ZrTiTe4 [P2/m] / HSE12s / theoretical electronic band gap 0.00 eV
InBi [P4/nmm] / rVV10 / theoretical electronic band gap 0.00 eV
barium calcium magnesium telluride (BaCaMgTe3) [Cmcm, #63] / vdW-DF3-opt2 / theoretical electronic band gap 1.41 eV
Cs2SrZnI2Br4 [I4/mmm, #139] / M06-SX / theoretical electronic band gap 3.94 eV
HfTa2S4Se2 [P-3m1, #164] / r2SCAN+rVV10 / theoretical electronic band gap 0.00 eV
hafnium yttrium boride (HfYB4) [Pmmm, #47] / DFT (LDA) / theoretical electronic band gap 0.00 eV
YScIn2N4 [I4/mmm], at 4 GPa / rSCAN / theoretical electronic band gap 0.60 eV
NiCu2 [I4/mmm], -2.4% uniaxial strain along [110] / PBEsol+DMFT / theoretical electronic band gap 0.00 eV
cinnabar-type CdTe, -1.2% biaxial strain in the (10-10) plane / r2SCANh / theoretical electronic band gap 1.18 eV; vs measured: unstrained CdTe (F-43m): band gap = 1.49 eV (300 K)
copper nickel chromium sulfide (CuNiCrS4) [I222, #23] / DFT (LDA) / theoretical electronic band gap 0.00 eV
Ge2STe [R3m, #160], at 2 GPa / hybrid DFT (HSE06) / theoretical electronic band gap 0.78 eV
rock-salt CdS [Fm-3m, #225] / vdW-DF-C09 (remark: doubtful: the gap is so narrow that the bands may be crossed or inverted) / theoretical electronic band gap 0.10 eV; vs measured: CdS (phase not stated): band gap = 2.42 eV (direct, bulk)
Rb2CdGeS4 [I-4, #82], on the lattice of K2CdGeS4 / hybrid DFT (HSE06) / theoretical electronic band gap 3.49 eV
GaBP2 [P3m1, #156], -1.5% biaxial strain in the (0001) plane / HSE12s / theoretical electronic band gap 0.65 eV
intermetallic Pt3Cu [P63/mmc, #194] / HSEsol+SOC / theoretical electronic band gap 0.00 eV
intermetallic Mo3Cu [P2/m, #10] / r2SCAN+SOC / theoretical electronic band gap 0.00 eV
intermetallic Al2AuZn3 [R-3m, #166], on the lattice of Mg2AuZn3 / hybrid DFT (HSE06) / theoretical electronic band gap 0.00 eV
cesium silver magnesium telluride (CsAgMgTe2) [I-4m2, #119], +3% uniaxial strain along [100], other dimensions held / hybrid DFT (HSE06) / theoretical electronic band gap 2.34 eV
LaHF2 [R3m] / HSE06+D3 / theoretical electronic band gap 6.18 eV
W2CrSe4Te2 [P3m1, #156] / HSE12 (remark: not the ground state; doubtful) / theoretical electronic band gap 1.38 eV
sodium thorium phosphide (Na2ThP2) [P-3m1, #164], +3% uniaxial strain along [0001] / LDA+SOC / theoretical electronic band gap 1.27 eV
zirconium titanium oxide (ZrTi5O2) [Imm2, #44] / hybrid DFT (HSE06) / theoretical electronic band gap 0.00 eV
intermetallic TaRuIrAl [Pmmm, #47], on the lattice of TaRuIrCo / hybrid DFT (HSE06) / theoretical electronic band gap 0.00 eV
zirconium tungsten oxide (ZrW3O8) [P1, #1] / DFT (r2SCAN) / theoretical electronic band gap 0.00 eV
magnesium zinc sulfide (MgZnS2) [I-42d, #122], at 3 GPa / hybrid DFT (HSE06) / theoretical electronic band gap 4.14 eV
rock-salt PbSe [Fm-3m, #225], -1.2% uniaxial strain along [111] / N12 / theoretical electronic band gap 0.28 eV; vs measured: unstrained PbSe (halite, Fm-3m): band gap = 0.27 eV
Mn2OSe [I-42d, #122] / mTASK (remark: not the ground state) / theoretical electronic band gap 0.81 eV
Pd2Cl5F3 [Cm, #8] / GLLB-SC / theoretical electronic band gap 0.88 eV
In2Au3Sb5 [R3m] / hybrid DFT (HSE06) / theoretical electronic band gap 0.00 eV
NiAlCu2 [I-4m2] / hybrid DFT (HSE06) / theoretical electronic band gap 0.00 eV
Rb4OBrI [I4mm] / DD-RSH-CAM / theoretical electronic band gap 3.94 eV
intermetallic CaMg3La2 [P4/mmm, #123], on the lattice of SrMg3La2 / sX-LDA / theoretical electronic band gap 0.00 eV